Within r²SCAN, BaSrIrO4 (I4mm) is found to have a spin polarization P of the electric current of -94 %.
CrMg6O8V (P4/mmm) was studied in r²SCAN+U, where its spin polarization P of the electric current equals 100 %.
Within r²SCAN+U, CsPu2F8 (C2/m) is found to have a spin polarization P of the electric current of 100 %.
Within r²SCAN+rVV10, CrCuFrTe3 (P21/m) is found to have a spin polarization P of the electric current of -2 %.
Within r²SCAN+U, F8Li3V2 (P21/c) is found to have a spin polarization P of the electric current of 100 %.
Li4Np3VSe8 (R-3m) was studied in r²SCAN, where its spin polarization P of the electric current equals 100 %.
Li4S8UY3 (R-3m) was studied in r²SCAN, where its spin polarization P of the electric current equals 99 %.
Within r²SCAN+rVV10, Rb2Ce3S6 (C2/m) is found to have a spin polarization P of the electric current of 100 %.
MgO20V8 (Pm) was studied in r²SCAN+U+rVV10, where its spin polarization P of the electric current equals 99 %.
MoS4Ta2Te2 (P3m1) was studied in r²SCAN+rVV10, where its spin polarization P of the electric current equals 17 %.
RbBa2Os3O12 (R-3m) was studied in r²SCAN, where its spin polarization P of the electric current equals -100 %.
Within r²SCAN+U, Ca3CeO12V4 (Pm) is found to have a spin polarization P of the electric current of -37 %.